Simulation summary

1. LiGaSiO4 in Pna21, (110) surface, ending in Li over O and LiO: r2SCAN surface energy 1.01 J/m2
2. B6 Hf1 O18 Sr7 in R-3, No. 148, (31-42) face, terminated by 2 O, with O and BO beneath: r2SCAN surface energy 1.23 J/m2
3. Dy2ZrS5 in Pnma, (001) surface, ending in S over 3 S: r2SCAN surface energy 0.57 J/m2
4. ordered HgTe<sub>0.25</sub>Se<sub>0.75</sub> in Pmn2<sub>1</sub>, No. 31, (110) face, HgTe-terminated, with HgSe beneath: r²SCAN+rVV10 surface energy 0.25 J/m2
5. Zr6SnBi2 in P-62m, (10-10) surface, ending in Zr over Bi: r2SCAN surface energy 1.37 J/m2
6. F7 Sr1 Ta1 in P2<sub>1</sub>/m, No. 11, (001) face, terminated by a half-occupied layer of F, with a half-occupied layer of F and TaF<sub>2</sub> beneath: r2SCAN surface energy 0.45 J/m2
7. strontium trisulfide in Aea2, No. 41, (010) face, S-terminated, with SrS beneath: r²SCAN+rVV10 surface energy 0.44 J/m2
8. α-BaHf(PO<sub>4</sub>)<sub>2</sub>, (001) face, terminated by a half-occupied layer of Ba, with O beneath: r2SCAN surface energy 0.72 J/m2
9. Al3 Co2 Fe1 in P4/mmm, No. 123, (103) face, Al3 Co2 Fe1-terminated, with Al3 Co2 Fe1 beneath: r2SCAN surface energy 2.23 J/m2
10. C2 Mo1 Ti1 in R-3m, No. 166, (10-11) face, terminated by a half-occupied layer of Ti, with C beneath: r2SCAN surface energy 2.61 J/m2
11. In1 Y2 in P6<sub>3</sub>/mmc, No. 194, (10-10) face, YIn-terminated, with 2 Y beneath: r2SCAN surface energy 1.16 J/m2
12. ordered GeTe<sub>0.75</sub>Se<sub>0.25</sub> in P2/c, No. 13, (010) face, Te-terminated, with Se beneath: r²SCAN+rVV10 surface energy 0.34 J/m2
13. Mg2 Rh1 in I4/mmm, No. 139, (001) face, Mg-terminated, with Rh beneath: r2SCAN surface energy 0.56 J/m2
14. thallium bismuth telluride in R-3m, No. 166, (0001) face, terminated by a half-occupied layer of Tl, with Te beneath: r²SCAN+rVV10 surface energy 0.33 J/m2
15. La6 P4 Si1 in Cmcm, No. 63, (010) face, terminated by 2 La, with La beneath: r²SCAN+rVV10 surface energy 1.45 J/m2
16. Gd2Ru2O7 in Fd-3m, (100) surface, ending in half a plane of Gd2Ru2 over O: r2SCAN surface energy 2.04 J/m2